First-principles data

When a surface Hf atom (bonded to 6 O and H; 1.6 Å below the adsorbate-free surface's top heavy atom; one of 2 alike) beside intact adsorbed Si2H6 on hydroxylated (-111) face of monoclinic-phase HfO2 bearing 2.3 terminal and 2.3 bridging OH groups per square nanometer (at a coverage of 0.76/nm²) is calculated with HSE06 ΔSCF on r²SCAN+rVV10 geometries (remark: its lab check passed, but had no case like this; less sure for a transition metal in a compound), the Hf 4f7/2 core-level shift with respect to the substrate line is 0.02 eV.